We ran r2SCAN+U on Na2NiGaF7 (space group Imma) and found that its C44 is 47.1 GPa, its C55 is 30.7 GPa and its C66 is 40.7 GPa.